Computed values

Mo3WSe8 in Pmm2, -0.75% biaxial strain in the (010) plane / CHGNet 0.3.0+D3(BJ) (machine-learned potential) / strain energy per atom 1.731 meV atom⁻¹ / mean in-plane stress (negative in compression) -1.882 GPa
SnPt<sub>3</sub>S<sub>2</sub>Se<sub>6</sub>, two-dimensional (2D) nanosheet, uniaxial strain ε<sub>xx</sub> = -0.8%, x ∥ shortest lattice vector / PET-OMat-S (machine-learned potential) / strain energy per atom 0.480 meV atom⁻¹ / uniaxial stress (tension positive) -0.499 N/m
Si<sub>7</sub>Ge in P-43m, (001) in-plane biaxial strain of +1.2% / Tersoff (force field) / strain energy per atom 2.518 meV atom⁻¹ / mean in-plane stress (negative in compression) 1.655 GPa
Fe<sub>2</sub>Co<sub>2</sub>N in P4/mmm, (001) in-plane biaxial strain of -3.6% / PBE (remark: doubtful) / strain energy per atom 38.13 meV atom⁻¹
NiAl2 in P21/m, +2.25% shear strain between [100] and [010] / EAM (force field) / strain energy per atom 1.292 meV atom⁻¹ / shear stress σ<sub>s</sub> 1.372 GPa
Al<sub>4</sub>PAs<sub>3</sub> in R3m, (0001) in-plane biaxial strain of +3% / PET-MAD-S 1.6 (machine-learned potential) / strain energy per atom 19.57 meV atom⁻¹ / mean in-plane stress (negative in compression) 4.446 GPa
MgCd<sub>2</sub>SeTe<sub>2</sub> in Cm, +3% strain along [010], no Poisson relaxation / r2SCAN+D4 / strain energy per atom 5.850 meV atom⁻¹ / axial stress under uniaxial loading (tensile positive) 1.937 GPa
θ-TaN, (0001) in-plane biaxial strain of -4.5% / PET-MAD-S 1.6 (machine-learned potential) / strain energy per atom 104.0 meV atom⁻¹ / mean in-plane stress (negative in compression) -38.25 GPa
Fe<sub>3</sub>PtNi<sub>3</sub> in R3m, (0001) in-plane biaxial strain of +2.4% / PET-OMat-S (machine-learned potential) / strain energy per atom 12.61 meV atom⁻¹ / mean in-plane stress (negative in compression) 6.593 GPa
strontiofluorite (SrF<sub>2</sub>), (110) biaxial strain, ε<sub>∥</sub> = +2.4%, ε<sub>⊥</sub> = 0 / PBE+D3(BJ) / strain energy per atom 8.819 meV atom⁻¹ / mean in-plane stress (negative in compression) 3.312 GPa
GeSi<sub>5</sub>N<sub>8</sub> in R-3m, (0001) in-plane biaxial strain of -0.75% / PET-OMat-S+D3(BJ) (machine-learned potential) / strain energy per atom 2.407 meV atom⁻¹ / mean in-plane stress (negative in compression) -6.120 GPa
NaLuS<sub>2</sub> in R-3m, +3% axial strain in the [1-100] direction / r2SCAN / strain energy per atom 6.296 meV atom⁻¹ / axial stress under uniaxial loading (tensile positive) 3.193 GPa
Cu<sub>3</sub>In<sub>2</sub>AlO<sub>6</sub> in C2/m, +3% axial strain in the [001] direction / PBE / strain energy per atom 3.315 meV atom⁻¹ / axial stress under uniaxial loading (tensile positive) 2.943 GPa
SnSi<sub>4</sub> in Cm, (010) biaxial strain, ε<sub>∥</sub> = +1%, ε<sub>⊥</sub> = 0 / WC / strain energy per atom 2.692 meV atom⁻¹ / mean in-plane stress (negative in compression) 1.842 GPa
Sb<sub>2</sub>Se<sub>2</sub>Te in R3m, (0001) in-plane biaxial strain of -1% / PBE+D3(BJ) / strain energy per atom 1.555 meV atom⁻¹ / mean in-plane stress (negative in compression) -0.881 GPa
TiTa<sub>6</sub> in R-3, (0001) in-plane biaxial strain of +2.25% / EAM (force field) / strain energy per atom 16.48 meV atom⁻¹ / mean in-plane stress (negative in compression) 6.367 GPa
W<sub>3</sub>MoO<sub>12</sub> in P4mm, (001) in-plane biaxial strain of -1.5% / PBEsol (remark: doubtful) / strain energy per atom 9.045 meV atom⁻¹
FeSi-type RuSi in P2<sub>1</sub>3, (001) in-plane biaxial strain of +0.75% / PBEsol / strain energy per atom 1.399 meV atom⁻¹ / mean in-plane stress (negative in compression) 2.306 GPa
KLaHf<sub>2</sub>O<sub>6</sub> in I-42m, -1.5% axial strain in the [001] direction / PBE / strain energy per atom 2.935 meV atom⁻¹ / axial stress under uniaxial loading (tensile positive) -4.576 GPa
BiSb3Te6 in R3m, -3% biaxial strain in the (0001) plane / CHGNet 0.3.0+D3(BJ) (machine-learned potential) / strain energy per atom 2.895 meV atom⁻¹ / mean in-plane stress (negative in compression) -0.504 GPa
Rb<sub>4</sub>PtPdF<sub>12</sub> in R-3m, (0001) in-plane biaxial strain of -2.4% / rev-vdW-DF2 / strain energy per atom 2.888 meV atom⁻¹ / mean in-plane stress (negative in compression) -1.114 GPa
wurtzite GaP in P63mc, +0.5% uniaxial strain along [11-20] / PBE / strain energy per atom 0.218 meV atom⁻¹ / axial stress under uniaxial loading (tensile positive) 0.657 GPa
tetragonal perovskite PbTiO<sub>3</sub>, (110) in-plane biaxial strain of +3% / PBEsol / strain energy per atom 12.11 meV atom⁻¹ / mean in-plane stress (negative in compression) 5.206 GPa
MgCd in P3m1, (0001) in-plane biaxial strain of +4.5% / PBE (remark: doubtful) / strain energy per atom 14.41 meV atom⁻¹
In<sub>2</sub>NAs in P3m1, (0001) in-plane biaxial strain of +0.5% / MACE-MPA-0 (machine-learned potential) / strain energy per atom 0.409 meV atom⁻¹ / mean in-plane stress (negative in compression) 0.599 GPa
HfTiZr<sub>2</sub>O<sub>8</sub> in P-42m, +1.5% axial strain in the [001] direction / PET-MAD-S 1.6 (machine-learned potential) / strain energy per atom 1.912 meV atom⁻¹ / axial stress under uniaxial loading (tensile positive) 3.648 GPa
SnF<sub>2</sub>Br<sub>2</sub> in Cmmm, (010) biaxial strain, ε<sub>∥</sub> = +2.4%, ε<sub>⊥</sub> = 0 / rVV10 / strain energy per atom 10.55 meV atom⁻¹ / mean in-plane stress (negative in compression) 2.336 GPa
BaSrTi2O6 in Fm-3m, +1.5% biaxial strain in the (001) plane / MACE-MPA-0+D3(BJ) (machine-learned potential) / strain energy per atom 5.851 meV atom⁻¹ / mean in-plane stress (negative in compression) 4.865 GPa
Ca<sub>4</sub>ZnO<sub>5</sub> in I4/mmm, -3% axial strain in the [001] direction / rigid-ion Morse (force field) / strain energy per atom 10.79 meV atom⁻¹ / axial stress under uniaxial loading (tensile positive) -9.491 GPa
SnSi<sub>7</sub>C<sub>8</sub> in Pm, (001) in-plane biaxial strain of -1.5% / PET-OMAD-S (machine-learned potential) / strain energy per atom 8.092 meV atom⁻¹ / mean in-plane stress (negative in compression) -8.080 GPa
HfRhGe in P-62m, +3% biaxial strain in the (10-10) plane / PET-OMat-S (machine-learned potential) / strain energy per atom 22.00 meV atom⁻¹ / mean in-plane stress (negative in compression) 6.737 GPa
cubic BaTiO<sub>3</sub> in Pm-3m, shear strain of +3.38% between the [001] and [110] directions / rigid-ion Morse (force field) / strain energy per atom 5.970 meV atom⁻¹ / shear stress σ<sub>s</sub> 4.414 GPa